{"compound": "Bi₂SbAsSe₃Te₃", "system": "nanosheet", "method": "PBE", "remark": "doubtful: it includes the strain energy of another functional's geometry", "mixing energy relative to isostructural Bi₂Sb₂Se₃Te₃ and Bi₂As₂Se₃Te₃ sheets [meV atom⁻¹]": -0.136}